When Li3Ba3Lu2BiO9 (C2221) is calculated with r2SCAN meta-GGA, the computed band gap is 2.89 eV.
When orthorhombic Cd2SnO4 is calculated with HSE06 hybrid DFT, the computed band gap is 2.05 eV.
When Th2Pt2PbSn (P-4m2) is calculated with r2SCAN+rVV10, the computed band gap is 0.51 eV.
We ran HSE06 hybrid DFT on Li2Sr2ScAlN4 (P21) and found that its computed band gap is 3.24 eV.
When Ca2BN2H (Pnma) is calculated with DD-r2SCANH, the computed band gap is 5.28 eV.
When KNbO2 (P63/mmc) is calculated with DD-r2SCANH with spin-orbit coupling, the computed band gap is 1.99 eV.
We ran HSE06 hybrid DFT on KNbSe2 (Cm) and found that its computed band gap is 1.33 eV.
When GaHfTaN4 (Imma) is calculated with HSE06 hybrid DFT, the computed band gap is 0.61 eV.
When NaGdGe38Te8Se32 (P1) is calculated with HSE06 hybrid DFT, the computed band gap is 1.30 eV.
We ran HSE06 hybrid DFT on Ba5Pa4O15 (P-3c1) and found that its computed band gap is 4.58 eV.
We ran HSE06 hybrid DFT on NaTaMoO6 (C2/c) and found that its computed band gap is 3.51 eV.
When Ti2ReBe (Pmma) is calculated with GGA-PBEsol, the computed band gap is 0.00 eV.
We ran HSE06 hybrid DFT on Ca(BF4)2 (I41/acd) and found that its computed band gap is 10.76 eV.
We ran DD-RSH-CAM with spin-orbit coupling on ZnBe3Te4 (R3m) and found that its computed band gap is 2.41 eV.
We ran r2SCAN meta-GGA on HfTiPbN (P-6m2) and found that its computed band gap is 0.00 eV.
When Sr4Ti3GeO12 (Im-3m) is calculated with r2SCAN meta-GGA, the computed band gap is 2.61 eV.